First-principles data

PBEsol run on tetragonal SnO₂ [P4₂/mnm], rutile structure finished: unit-cell edge length a = 4.769 Å, lattice constant c = 3.211 Å [lab value: a = 4.735 Å (rutile)]
HISS run on an N vacancy with added H and F near the interface of Si3N4 on Si(001), 0.1 Å into the Si from interface 1 (remark: one site in one model; shallow levels aren't counted) finished: stable charge state at the Si VBM = 1 e, defect charge state with the Fermi level at the Si conduction band edge = 0.00 e
HSE06 on r2SCAN geometries run on a-In–Ga–Zn–O with cation ratio In:Ga:Zn = 3:1:2, O atom (bonded to 2 In and 2 Zn; 2.50 Å from the defect) at an O vacancy with one H 2.3 Å away (charge -1; as H on metal; the missing O was bonded to 3 In and 1 Ga; the metals nearest to the vacant site are Ga at 1.8 Å, In at 2.1 Å, In at 2.3 Å, In at 2.7 Å and Zn at 3.0 Å) (remark: such values missed their lab check; a learned potential made the glass; the structure isn't a minimum in HSE06; it may ionize in a larger cell; metals trap two of the electrons, and in HSE06 such forms are almost never as stable as charge +1) finished: NQCC C_Q for ¹⁷O = 1.77 MHz
transition-state theory on RPBE with PBEsol's prefactor run on single adatom of Ru on Cu(111) with one quarter of its top-layer sites taken by Cr (remark: not checked against measurements; the program warned about an electronic state; functionals disagree on its spin; the added element's arrangement is assumed) finished: Γ_hop per path in the easiest direction at 25 °C = 43 s⁻¹, Γ_hop per path in the easiest direction at 100 °C = 5800 s⁻¹, Γ_hop per path in the easiest direction at 250 °C = 1.6e+06 s⁻¹, Γ_hop per path in the easiest direction at 400 °C = 3.4e+07 s⁻¹
r²SCAN run on polar o-ZrO₂ with 6.25% of the cations replaced by In and 1.56% of the O sites left vacant as compensation, ε = -2% (biaxial), (001) film, Zr₃₀In₂O₆₃ SQS supercell, uniform P reversal, spacer and polar layers trading places (remark: not checked against measurements) finished: energy barrier for polarization reversal = 37.5 meV per formula unit, energy of the polarization-reversed state with respect to the starting state, for a fixed dopant arrangement = 13.7 meV per formula unit, ½ΔP on switching, c-axis component = 54.0 μC cm⁻²
TASK on r2SCAN+rVV10 geometries run on (001)-oriented polar orthorhombic ZrO₂ (space group Pca2_1) between short-circuited titanium-terminated TiB₂(0001) electrodes, 8 cation layers, mismatch taken up by straining the AlB₂-type TiB₂, abrupt interfaces, no domain walls, P = 0 taken at cubic fluorite (remark: the same calculation in HSE06 missed its lab check; the film became distorted at an interface) finished: Schottky barrier for electrons ΦBn (P away from the contact) = 0.92 eV, Φn (P pointing toward the interface) = 0.45 eV, hole barrier height for polarization directed away from the interface = 4.20 eV, Schottky barrier for holes ΦBp (P toward the contact) = 4.66 eV
r2SCAN+rVV10 run on a 3-atom Nb cluster on α-cristobalite SiO2(101) with 4.9 single silanols per nm², lowest flat-lying form (remark: may include a change of the surface itself) finished: minimum intra-cluster Nb-Nb bond length = 2.37 Å, nearest-neighbour distance to surface O = 2.18 Å, cluster net charge from Bader analysis = 1.13 e, net spin magnetization of the cluster by Hirshfeld partitioning = 1.0 μ_B, cluster–substrate binding energy excluding the relaxation of the detached cluster (positive = bound) = 2.53 eV
r²SCAN run on amorphous In-Ga-Zn oxide (In:Ga:Zn = 1:4:1), O atom (bonded to 3 Ga; 3.74 Å from the defect) at interstitial H (charge +1; as a hydroxyl; nearest metals Ga at 2.3 Å, Ga at 2.6 Å, In at 2.7 Å, Zn at 3.0 Å and Ga at 3.2 Å) (remark: such values missed their lab check; a learned potential made the glass) finished: NQCC C_Q for ¹⁷O = 5.75 MHz, asymmetry ηQ of the quadrupole coupling tensor = 0.21
HSE06 on r2SCAN geometries run on cubic SrTiO3 (Pm-3m) with Ge on 12.5% of the Ti sites (2.1×10²¹ cm⁻³), periodic array of neutral dopants, at the undoped r2SCAN lattice, no spin-orbit coupling (remark: not checked against measurements) finished: VBM shift upon doping, with host-core alignment = 0.020 eV, unfolded weight at the valence band edge Ev = 100 %, projection of the VBM state onto Ge = 0.0 %, conduction-band shift ΔEc relative to the undoped crystal, aligned at the host cores = 0.066 eV, unfolded weight at the conduction band edge Ec = 68 %, fraction of the conduction band edge state on germanium = 0.0 %
r²SCAN run on monoclinic HfO2 [P21/c], Ca on Hf's site next to a vacancy of O, charge -2, on the O site with 3 Hf at 2.04 to 2.14 Å (remark: the vacancy's electrons may be shared out unevenly) finished: Q_O (Bader, single atom at r = 2.9 Å from the defect centre) = -1.32 e, average Bader charge of 2 O atoms 3.1 Å from the defect center = -1.31 e, Q_O (Bader, single atom at r = 3.2 Å from the defect centre) = -1.35 e, average Bader charge of 2 O atoms 3.3 Å from the defect center = -1.36 e, Q_O (Bader, single atom at r = 3.5 Å from the defect centre) = -1.38 e, Q_Hf (Bader, single atom at r = 3.8 Å from the defect centre) = 2.64 e
HSE06 run on HfZrO₄ [Pc], La-on-Hf substitution paired with a vacant O site, polar orthorhombic phase, Hf and Zr in alternate (001) planes, charge 0, spin 1/2, on the O site with 2 Hf and 1 Zr at a mean 2.11 Å, about C1 symmetry, nucleus: Zr with 7 O at 2.04 to 2.27 Å, 3.53 Å from the atom with the most spin (remark: the isotropic part is numerically unsure by about 3 MHz; the isotropic part lacks core polarization) finished: ⁹¹Zr isotropic hyperfine coupling constant = -14.3 MHz
r²SCAN run on CuAu-type InGaAs₂, S-on-As substitution paired with a H interstitial defect, In and Ga in alternate (001) planes (the real alloy is mostly random), charge 0, Cs symmetry, local vibrational mode: the 4th highest of 5 finished: mode kinetic energy fraction on the defect S = 0.75, kinetic energy distribution (KED) fraction for one gallium atom 2.37 Å from the defect's sulfur = 0.14, angle between the c axis and the displacement of the defect S atom = 39 °
harmonic transition-state theory on RPBE//rev-vdW-DF2 run on reaction Al(Cp)* → Al* + (Cp)* on Al/Cu-terminated η2-CuAl(001) (axes b < c < a) (remark: only an estimate, as no saddle converged) finished: base-10 logarithm of the forward reaction rate constant in s⁻¹ at 200 °C = 7.4, base-10 logarithm of the forward reaction rate constant in s⁻¹ at 300 °C = 8.1, base-10 logarithm of the forward reaction rate constant in s⁻¹ at 400 °C = 8.6, log₁₀(k_−1/s⁻¹), reverse step, per site with θ = 1 for each reacting adsorbate, T = 300 °C = 8.7, log10 of the fraction of gas-phase collisions with the surface that lead to reaction at 300 °C = -0.9
r²SCAN run on As dangling bond (backed by one Al, one Ga and one In) with added SH near the interface of Al2O3 on As-terminated In0.5Ga0.5As(001), 0.8 Å from interface 2 on the In₀.₅Ga₀.₅As side, bottom As-terminated In₀.₅Ga₀.₅As(001) surface in contact with Al₂O₃ (remark: one site in one model; the defect moves or rebonds away from this site; the site was built around H, so may be tight; a lower structure may be missing; the passivant also bonds to other atoms; includes a wider rearrangement of the stack; a nearby site is lower; a lower state of another sort isn't counted; not checked against measurements) finished: SH binding energy (positive = bound), free-radical reference, Fermi level at the top of the In₀.₅Ga₀.₅As valence band = 1.86 eV, SH binding energy vs. the free radical, positive when bound, EF at In₀.₅Ga₀.₅As mid-gap = 1.96 eV
r²SCAN run on cubic Rh [Fm3̄m], Cu_Rh-O_i pair, 108-site supercell, pair separation 4.20 Å, 1 common host neighbor, O coordinated by 4 Rh finished: nearest O–Rh separation = 1.92 Å
RPBE at r2SCAN's lattice run on bixbyite In₂O₃ [Ia3̄], F interstitial defect, charge 0, C1 symmetry, local vibrational mode: the highest of 2, mostly of atoms other than the defect's F (remark: its lab check passed, but had no case like this) finished: harmonic wavenumber ν̃ = 664 cm^-1